First-principles data

ordered In0.6Ga0.4P0.4Sb0.6 in R3m, #160, ε_[0001] = -0.5%, uniaxial by hybrid DFT (HSE06) -> volume per atom 28.8 Å³/atom
NbRh3In2 in P4/mmm, #123 by DFT (r2SCAN) -> volume per atom 16.2 Å³/atom